First-principles data

gaseous Mg(OH)(hfac), name: (hexafluoroacetylacetonato)(hydroxo)magnesium by ωB97M-V//ωB97X-D3(BJ) -> C 2p character of the vertically ionized orbital 54 %, O 2p character of the vertically ionized orbital 42 %, root-mean-square (RMS) radius of the orbital from which the electron is removed in vertical ionization 1.9 Å
gaseous La(vinyl)3, name: trivinyllanthanum by ωB97M-V//ωB97X-D3(BJ) -> C 2p character of the vertically ionized orbital 65 %, La 5d character of the vertically ionized orbital 11 %, H 1s character of the vertically ionized orbital 10 %, C 2s character of the vertically ionized orbital 9 %, root-mean-square (RMS) radius of the orbital from which the electron is removed in vertical ionization 2.1 Å